{"formula": "the reaction CH3NC(CH3)NCH2* + O* → CH3NC(CH3)NCH* + OH* on Ru(10-15)", "xc": "RPBE//rev-vdW-DF2", "ΔE‡ from the separately adsorbed reactants [eV]": 1.97}
{"formula": "reaction Rh(EtCp)(cod)* + H* → Rh(cod)* + EtCpH* on Rh(111)", "case": "EtCpH: 1-ethylcyclopentadiene, cod: 1,5-cyclooctadiene", "xc": "optB88-vdW//rev-vdW-DF2", "remark": "the same calculation in rev-vdW-DF2 missed its lab check; only an estimate, as no saddle converged; further bonds break past the saddle", "ΔE‡ from the separately adsorbed reactants [eV]": 0.94}
{"formula": "surface step WHO₂Cl* + H* → WO₂Cl* + H₂* on the (110) face of tungsten", "xc": "r2SCAN+rVV10//rev-vdW-DF2", "remark": "the same calculation in rev-vdW-DF2 missed its lab check; probably too high; only an estimate, as no saddle converged", "ΔE‡ from the separately adsorbed reactants [eV]": 1.75}
{"formula": "the reaction Nb(N(CH3)2)5* + H* → Nb(N(CH3)2)4* + HN(CH3)2* on Si-terminated NbSi2(10-12)", "xc": "optB88-vdW//rev-vdW-DF2", "remark": "the same calculation in rev-vdW-DF2 missed its lab check; the saddle is only one stage's, and another may be higher; DFT didn't follow the whole path", "ΔE‡ from the separately adsorbed reactants [eV]": 0.53}
{"formula": "the reaction H2O* + O* → 2 OH* on Ir(211)", "xc": "rev-vdW-DF2", "remark": "this method missed its lab check", "ΔE‡ from the separately adsorbed reactants [eV]": 0.33}
{"formula": "surface reaction Mo(CH₂CHCH₂)* + O* = Mo* + CH₂CH(CH₂)O* on the (110) facet of Mo", "xc": "r2SCAN+rVV10//rev-vdW-DF2", "remark": "the same calculation in rev-vdW-DF2 missed its lab check; only an estimate, as no saddle converged", "ΔE‡ from the separately adsorbed reactants [eV]": 2.08}
{"formula": "Me-amd* + N₂H₄* → HMe-amd* + NH₂NH* on the Ni(111) surface", "case": "HMe-amd: N,N'-dimethylacetamidine, Me-amd: N,N'-dimethylacetamidinate", "xc": "r2SCAN+rVV10//rev-vdW-DF2", "remark": "the same calculation in rev-vdW-DF2 missed its lab check", "ΔE‡ from the separately adsorbed reactants [eV]": 0.68}
{"formula": "reaction TiI4* + SiH3* → TiI3* + SiH3I* on Si-terminated C49-TiSi2(021) (axes a < c < b)", "xc": "r2SCAN+rVV10//rev-vdW-DF2", "remark": "the same calculation in rev-vdW-DF2 missed its lab check; the surface itself rearranges; further bonds break past the saddle", "ΔE‡ from the separately adsorbed reactants [eV]": 1.55}